Simulation summary

r²SCAN predicts that SnP2N4 (space group Cmm2) (at 600 K) has a lattice thermal conductivity (a) of 6.3 W/(m K), a lattice thermal conductivity (b) of 6.1 W/(m K) and a lattice thermal conductivity (c) of 6.4 W/(m K). r²SCAN predicts that TiO<sub>2</sub>(B) (space group C2/m, no. 12) (calculated at 600 K) has a lattice thermal conductivity (a) of 4.0 W/(m K), a lattice thermal conductivity (b) of 5.4 W/(m K) and a lattice thermal conductivity (c) of 3.9 W/(m K). r²SCAN predicts that Ca<sub>2</sub>(Se<sub>2</sub>O<sub>5</sub>)(SeO<sub>3</sub>) (space group P-1, no. 2) (calculated at 600 K) has a lattice thermal conductivity of 0.94 W/(m K), an isotopically pure lattice thermal conductivity of 0.94 W/(m K), a lattice thermal conductivity in 100 nm grains of 0.89 W/(m K), a lattice thermal diffusivity of 0.37 mm²/s, an isochoric heat capacity of 2.54 MJ/(m³ K) and a heat capacity weighted anharmonic linewidth percent of frequency of 7.7. r²SCAN+U gives Mg<sub>7</sub>NiO<sub>8</sub> (space group P4/mmm, no. 123) (calculated at 600 K) a lattice thermal conductivity (a) of 16 W/(m K), a lattice thermal conductivity (b) of 16 W/(m K) and a lattice thermal conductivity (c) of 16 W/(m K). r²SCAN+rVV10 predicts that Cs<sub>2</sub>Ag<sub>2</sub>PaTe<sub>4</sub> (space group C2/m, no. 12) (calculated at 300 K) has a lattice thermal conductivity of 0.55 W/(m K), an isotopically pure lattice thermal conductivity of 0.55 W/(m K), a lattice thermal conductivity in 100 nm grains of 0.45 W/(m K), a lattice thermal diffusivity of 0.48 mm²/s, an isochoric heat capacity of 1.15 MJ/(m³ K) and a heat capacity weighted anharmonic linewidth percent of frequency of 5.5. r²SCAN+rVV10 gives BiAsO<sub>3</sub> (space group P2<sub>1</sub>/c, no. 14) (calculated at 300 K) a lattice thermal conductivity (a) of 2.8 W/(m K), a lattice thermal conductivity (b) of 1.5 W/(m K) and a lattice thermal conductivity (c) of 2.4 W/(m K). r²SCAN+rVV10 predicts that Ca<sub>6</sub>N<sub>2</sub>Te<sub>3</sub> (space group R-3c, no. 167) (calculated at 300 K) has a lattice thermal conductivity (a) of 2.2 W/(m K), a lattice thermal conductivity (b) of 2.2 W/(m K) and a lattice thermal conductivity (c) of 3.4 W/(m K). r²SCAN+U predicts that Sr<sub>3</sub>Mn<sub>2</sub>TiO<sub>9</sub> (space group P-3m1, no. 164) (calculated at 300 K) has a lattice thermal conductivity of 8.1 W/(m K), an isotopically pure lattice thermal conductivity of 8.1 W/(m K), a lattice thermal conductivity in 100 nm grains of 6.3 W/(m K), a lattice thermal diffusivity of 2.8 mm²/s, an isochoric heat capacity of 2.91 MJ/(m³ K) and a heat capacity weighted anharmonic linewidth percent of frequency of 2.5. r²SCAN gives CsGa<sub>3</sub>(SeO<sub>3</sub>)<sub>2</sub>F<sub>6</sub> (space group P6<sub>3</sub>mc, no. 186) (calculated at 600 K) a lattice thermal conductivity of 1.3 W/(m K), an isotopically pure lattice thermal conductivity of 1.3 W/(m K), a lattice thermal conductivity in 100 nm grains of 1.2 W/(m K), a lattice thermal diffusivity of 0.51 mm²/s, an isochoric heat capacity of 2.59 MJ/(m³ K) and a heat capacity weighted anharmonic linewidth percent of frequency of 5.7. r²SCAN+rVV10 predicts that ordered MoTe<sub>1.5</sub>Se<sub>0.5</sub> (space group P3m1, no. 156) (calculated at 600 K) has a lattice thermal conductivity (a) of 14 W/(m K), a lattice thermal conductivity (b) of 14 W/(m K) and a lattice thermal conductivity (c) of 0.81 W/(m K). r²SCAN predicts that NaHg2O2I (space group P6222) (at 300 K) has a lattice thermal conductivity (a) of 3.1 W/(m K), a lattice thermal conductivity (b) of 3.1 W/(m K) and a lattice thermal conductivity (c) of 1.2 W/(m K). r²SCAN predicts that CuSeO4·H2O (space group P-1) (at 300 K) has a lattice thermal conductivity (a) of 3.4 W/(m K), a lattice thermal conductivity (b) of 3.0 W/(m K) and a lattice thermal conductivity (c) of 3.2 W/(m K). r²SCAN predicts that ZnGaAlSe4 (space group I-4) (at 300 K) has a lattice thermal conductivity of 9.5 W/(m K), an isotopically pure lattice thermal conductivity of 9.8 W/(m K), a lattice thermal conductivity in 100 nm grains of 4.4 W/(m K), a lattice thermal diffusivity of 6.0 mm²/s, an isochoric heat capacity of 1.59 MJ/(m³ K) and a heat capacity weighted anharmonic linewidth percent of frequency of 0.75. r²SCAN predicts that h-TbInO<sub>3</sub> (calculated at 600 K) has a lattice thermal conductivity of 6.2 W/(m K), an isotopically pure lattice thermal conductivity of 6.2 W/(m K), a lattice thermal conductivity in 100 nm grains of 3.8 W/(m K), a lattice thermal diffusivity of 2.2 mm²/s, an isochoric heat capacity of 2.77 MJ/(m³ K) and a heat capacity weighted anharmonic linewidth percent of frequency of 4.0. r²SCAN+U gives BaFe<sub>2</sub>(PO<sub>4</sub>)<sub>2</sub> (space group P1, no. 1) (calculated at 300 K) a lattice thermal conductivity of 3.0 W/(m K), an isotopically pure lattice thermal conductivity of 3.0 W/(m K), a lattice thermal conductivity in 100 nm grains of 2.4 W/(m K), a lattice thermal diffusivity of 1.3 mm²/s, an isochoric heat capacity of 2.32 MJ/(m³ K) and a heat capacity weighted anharmonic linewidth percent of frequency of 2.4. r²SCAN gives tetragonal ZrOS (space group P4/nmm) (at 600 K) a lattice thermal conductivity (a) of 9.7 W/(m K), a lattice thermal conductivity (b) of 9.7 W/(m K) and a lattice thermal conductivity (c) of 5.0 W/(m K). r²SCAN+U predicts that FeAlO(PO<sub>4</sub>) (space group P2<sub>1</sub>/c, no. 14) (calculated at 300 K) has a lattice thermal conductivity (a) of 5.9 W/(m K), a lattice thermal conductivity (b) of 6.5 W/(m K) and a lattice thermal conductivity (c) of 6.3 W/(m K). r²SCAN predicts that TiAu4 (space group I4/m) (at 300 K) (remark: metallic, and in good metals electrons carry most of the heat; the lattice part leaves out scattering by electrons, so may be too high) has a lattice thermal conductivity of 2.5 W/(m K), an isotopically pure lattice thermal conductivity of 2.5 W/(m K), a lattice thermal conductivity in 100 nm grains of 2.0 W/(m K), a lattice thermal diffusivity of 1.0 mm²/s, an isochoric heat capacity of 2.37 MJ/(m³ K) and a heat capacity weighted anharmonic linewidth percent of frequency of 2.2. r²SCAN+U gives Mg<sub>2</sub>Mn<sub>3</sub>O<sub>8</sub> (space group C2/m, no. 12) (calculated at 600 K) a lattice thermal conductivity (a) of 6.1 W/(m K), a lattice thermal conductivity (b) of 9.2 W/(m K) and a lattice thermal conductivity (c) of 10 W/(m K). r²SCAN+rVV10 gives CsGd<sub>2</sub>Ag<sub>3</sub>Se<sub>5</sub> (space group Cmcm, no. 63) (calculated at 300 K) a lattice thermal conductivity of 0.99 W/(m K), an isotopically pure lattice thermal conductivity of 0.99 W/(m K), a lattice thermal conductivity in 100 nm grains of 0.74 W/(m K), a lattice thermal diffusivity of 0.65 mm²/s, an isochoric heat capacity of 1.53 MJ/(m³ K) and a heat capacity weighted anharmonic linewidth percent of frequency of 4.1. r²SCAN predicts that ZnBeO<sub>2</sub> (space group I-42d, no. 122) (calculated at 600 K) has a lattice thermal conductivity of 11 W/(m K), an isotopically pure lattice thermal conductivity of 11 W/(m K), a lattice thermal conductivity in 100 nm grains of 6.6 W/(m K), a lattice thermal diffusivity of 2.7 mm²/s, an isochoric heat capacity of 4.10 MJ/(m³ K) and a heat capacity weighted anharmonic linewidth percent of frequency of 2.2. r²SCAN+U predicts that FeGeMoO6 (space group P42nm) (at 600 K) has a lattice thermal conductivity (a) of 6.8 W/(m K), a lattice thermal conductivity (b) of 6.8 W/(m K) and a lattice thermal conductivity (c) of 6.9 W/(m K). r²SCAN+U predicts that ZnNiSnO4 (space group Imma) (at 600 K) has a lattice thermal conductivity of 11 W/(m K), an isotopically pure lattice thermal conductivity of 11 W/(m K), a lattice thermal conductivity in 100 nm grains of 5.9 W/(m K), a lattice thermal diffusivity of 3.2 mm²/s, an isochoric heat capacity of 3.39 MJ/(m³ K) and a heat capacity weighted anharmonic linewidth percent of frequency of 2.7. r²SCAN gives Ca<sub>2</sub>AlTiSi<sub>2</sub>O<sub>9</sub>F (space group P1, no. 1) (calculated at 600 K) a lattice thermal conductivity of 2.5 W/(m K), an isotopically pure lattice thermal conductivity of 2.5 W/(m K), a lattice thermal conductivity in 100 nm grains of 2.3 W/(m K), a lattice thermal diffusivity of 0.75 mm²/s, an isochoric heat capacity of 3.29 MJ/(m³ K) and a heat capacity weighted anharmonic linewidth percent of frequency of 5.6.